Compound; Symmetry; System; experiment; Theory; Remark; Result
ThTcRuP2 (thorium technetium ruthenium phosphide); P4/nmm; -; -; r2SCAN; -; "volumetric mass density 9.75 g cm⁻³; energy relative to competing phases 117 meV/atom; E_coh 6.00 eV atom⁻¹; D(EF) 0.61 per eV per atom"
cubic LiRhO2; -; -; -; r2SCAN; -; magnetic moment per atom 0.00 Bohr magnetons per atom
CaRuSiH (103) surface; P4/nmm; -; -; r²SCAN+rVV10; -; surface formation energy 1.31 J/m²
RbSnBrCl2; Pnma; -; -; r²SCAN+rVV10; -; average volume per atom 30.3 Å³/atom
LaCoO3 (lanthanum cobalt oxide); R-3c; -; density 7.3 g/cm³ (perovskite, from unit-cell volume); r²SCAN+U; -; "volumetric mass density 7.32 g cm⁻³; energy relative to competing phases -28 meV/atom"
TlBiCl6 (thallium bismuth chloride); C2/m; -; -; vdW-DF3-opt2; -; formation energy -0.97 eV atom⁻¹
CaCu5-type LaCu5; P6/mmm; (0001) surface; -; learned potential, on a structure that it relaxed and DFT didn't; -; "machine-learning force field (MLFF) adsorption energy ΔE_ads of H at a geometry relaxed only with the MLFF -0.59 eV; ML-potential ΔE_ads(CH3) on the ML-relaxed, not DFT-relaxed, structure 0.51 eV; adsorption energy difference (H minus CH3) from a machine-learning interatomic potential at its own optimized geometry without DFT reoptimization -1.10 eV"
Si(111) surface functionalized with an equimolar H/OH/SH monolayer at a strain of +2.8%; -; -; -; VASP (HSE06); -; "ionization potential 5.10 eV; vacuum level relative to the conduction band minimum 4.13 eV"
PbPtS2 (lead platinum sulfide); Cmc2_1; -; -; r2SCAN; -; calculated Eg (direct) 1.39 eV
TiC on nitride planes Al·Al·Al·Al·Al·Al·Al·Al·Al·Al·Al·Al·Al on GaN at −2% strain, In in channel plane 2; -; -; -; our DFT code (PBE); planes in order from the GaN; "sheet density 16.0 10¹²/cm²; avg. barrier height 2.37 eV; lowest buckling distance among the nitride planes 0.61 angstrom; depth of the 2DEG in the channel 3.81 angstrom; subband spacing 0.997 eV"
VRh; Cmmm; (021) surface; -; r²SCAN+rVV10; -; surface formation energy 2.93 J/m²
intermetallic SrAgSn; Pnma; -; -; PBE; -; "volumetric mass density 6.27 g cm⁻³; energy relative to competing phases -40 meV/atom; E_coh 2.95 eV atom⁻¹; D(EF) 0.60 per eV per atom"